First-principles data

Compound	Symmetry	System	Functional	N-N bond distance at the defect site [Å]
wurtzite AlN	P63mc	nearest-neighbor N_i–Hf_Al pair, charge state 0, Cs symmetry	PBEsol at r2SCAN's lattice	1.485
β-Ga2O3	-	nearest-neighbor N_O–N_O pair, charge state +2, 3-coordinated O site, Ci site symmetry	RPBE at r2SCAN's lattice	1.249